{"compound": "SbTeSe4", "space_group": "C2/m", "system": "C2/m-ordered", "method": "LDA", "remark": "doubtful: it includes the strain energy of another functional's geometry", "relative energy E_rel (reference: C2/c ordering) [meV per atom]": -0.496}
{"compound": "CsRbO2", "space_group": "Aem2", "system": "C2-ordered, unlike-pair fraction 50%", "method": "HSE06", "relative energy E_rel (reference: C2/c ordering) [meV per atom]": -0.043}
{"compound": "Pd4AgAu2", "space_group": "C2/m", "method": "LDA", "remark": "doubtful: it includes the strain energy of another functional's geometry", "relative energy E_rel (reference: C2/c ordering) [meV per atom]": -0.084}